According to DFT (r2SCAN), Sm2ZrS5 (Pnma) has a rms displacement at 298 K (S, a) of 0.086 Å, a rms displacement at 298 K (S, b) of 0.080 Å and a rms displacement at 298 K (S, c) of 0.080 Å.

At the DFT (r2SCAN) level, CuCdVO4 (Cmcm) shows a hole Frohlich coupling of 2.80, a hole polaron binding of 115 meV, a hole polaron mass of 3.2 m_e and a mean longitudinal polar phonon of 39 meV.

At the r2SCAN and HSE06 level, Li2MnSnS4 (Pc) shows a highest polar longitudinal frequency of 416 cm-1.

According to DFT (r2SCAN), HfZrSi2O8 (I-4m2) (at 600 K) has a lattice thermal conductivity (a) of 8.0 W/(m K), a lattice thermal conductivity (b) of 8.0 W/(m K) and a lattice thermal conductivity (c) of 8.7 W/(m K).

At the r2SCAN+rVV10 level, Na3Sr3GaP4 (P63mc) shows a highest mode slope of 7.1 cm-1/GPa, a highest mode Gruneisen parameter of 0.97, a least Gruneisen parameter of modes from 50 cm-1 of 0.5 and a bulk modulus of 42 GPa.

According to DFT (r2SCAN), In3AlN4 (Cm) (at 600 K) has a median free path (heat carriers) of 110 nm, a median speed (heat carriers) of 2.9 km/s and a median lifetime (heat carriers) of 36 ps.

According to HSE06 with spin–orbit coupling, electron carriers in SrCaMgAs2 (Cmc2_1) has a Seebeck coefficient at 300 K (doping 1e+18 per cm³) of -388 μV/K, a Seebeck coefficient at 300 K (doping 1e+19 per cm³) of -198 μV/K and a Seebeck coefficient at 300 K (doping 1e+20 per cm³) of -62 μV/K.

At the r2SCAN with spin–orbit coupling level, holes in LaYO3 (P2_1/m) shows a Seebeck coefficient at 300 K (doping 1e+18 per cm³) of 740 μV/K, a Seebeck coefficient at 300 K (doping 1e+19 per cm³) of 542 μV/K, a Seebeck coefficient at 300 K (doping 1e+20 per cm³) of 344 μV/K and a Seebeck coefficient at 300 K (doping 1e+21 per cm³) of 153 μV/K.